Computed values

ordered Cd₀.₂Zn₀.₈Se₀.₂Te₀.₈(100) surface (space group Imm2), 4.3 Å film | PBEsol | CBM depth below vacuum: 3.16 eV
Pt₃TeS₅, freestanding sheet | LDA (remark: doubtful) | CBM depth below vacuum: 4.42 eV
In5NP3As (space group Cm), (010) surface, 8.1 Å film | HSE06 | CBM depth below vacuum: 4.00 eV
ordered AlAs₀.₄Sb₀.₆(112̄0) surface (space group R3m), 8.4 Å film | LDA | CBM depth below vacuum: 4.27 eV
ordered Cd₀.₅Zn₀.₅S₀.₇₅Se₀.₂₅(112̄0) surface (space group R3m), 6.0 Å film | r²SCAN | CBM depth below vacuum: 3.78 eV
KMnO4, (001) film, about 11 Å thick, with S for the outermost O | PBEsol | CBM depth below vacuum: 5.56 eV
AuRbS₂(100) surface (space group P4/mbm), 15.3 Å film | r2SCAN+SOC | CBM depth below vacuum: 4.36 eV
SnTe (space group Pnma), freestanding sheet, 1 layer | rVV10 | CBM depth below vacuum: 3.56 eV [lab value: SnTe (Fm-3m): electron affinity = 4.2 eV (8e+20 carriers per cm³, from Al-Al2O3-SnTe junction, tunnelling)]
ScOBr, point defect Vac_{Br}⁰ in a sheet, 24-atom cell | LDA (remark: doubtful) | CBM depth below vacuum: 4.32 eV
ReTe2, sheet | HISS | CBM depth below vacuum: 3.59 eV
BaAgBi (space group P4/nmm), (100) surface, 5.0 Å film | r²SCAN | CBM depth below vacuum: 2.53 eV
CsSbF4 (space group C2), (100) surface, 3.8 Å film | r2SCAN+D3(BJ)-ATM | CBM depth below vacuum: 2.33 eV
ZnO (space group Pnma), (001) surface, 7.8 Å film | HSEsol | CBM depth below vacuum: 3.33 eV [lab value: ZnO (wurtzite, P63mc): electron affinity = 4.35 eV]
Cd₂MgS₂Se(100) surface (space group Imm2), 10.4 Å film | LDA | CBM depth below vacuum: 4.48 eV
InGa4NAs4 (space group R3m), (11-20) surface, 7.8 Å film | PBEsol | CBM depth below vacuum: 4.23 eV
AgYOSe(112̄0) surface (space group R3̄m), 9.9 Å film | PBEsol | CBM depth below vacuum: 3.98 eV